According to r²SCAN molecular dynamics, the recoil ejection of CuCl from the surface of initially bare Cu(110), then modified (added Cl: 8.4 per nm²) (kick along the outward normal to the group CuCl as a whole with ligands that it shared with its neighbours, which has 7 Cu-Cu, 1 Cu-Cl and 2 Cl-Cu bonds to the surface and whose Cu lies 1.82 Å below the highest atom, 0.72 nm² cell at 0 K, one trajectory after a recoil of 5.587 eV) has an E_kin,⊥(CuCl) at t = 16.34 fs of 4.89 eV, an E_kin,⊥(CuCl) at t = 33.98 fs of 3.97 eV, an E_kin,⊥(CuCl) at t = 51.83 fs of 3.50 eV, an E_kin,⊥(CuCl) at t = 71.16 fs of 3.11 eV, an E_kin,⊥(CuCl) at t = 91.88 fs of 2.71 eV and an E_kin,⊥(CuCl) at t = 114.77 fs of 2.27 eV.